With PBEsol, we obtain for Mg₅CaSe₆ (C2/m) a formation enthalpy of -1.38 eV/atom.
Calculations on AuRb₂Cl (Fm-3m) with PBEsol yield a formation enthalpy of -0.99 eV/atom.